Simulation summary

Q: What does r2SCAN+rVV10 give for a single molybdenum adatom on Cu(100) whose surface layer is a quarter Ge (remark: the added element's arrangement is assumed)?
A: The adatom–Cu bond length (shortest) at the lowest-barrier diffusion transition state is 2.51 angstrom, the perpendicular height at the transition state for the most favourable hop, referenced to the clean surface's highest atom is 1.86 angstrom, the net atomic charge from Bader analysis at the saddle of the easiest hop is 0.42 e and the magnitude of the adatom's Hirshfeld magnetic moment (spin only) at the easiest hop's transition state is 4.30 μB.